Computed values

GeSn (space group Fm-3m)
functional: GGA-PBEsol
elastic tensor component C44: 7.73 GPa
Poisson's ratio (Voigt–Reuss–Hill average): 0.359
longitudinal wave velocity of the polycrystalline aggregate: 3.684 km s⁻¹
aggregate shear-wave velocity VS: 1.727 km s⁻¹
Debye temperature (elastic): 202.9 K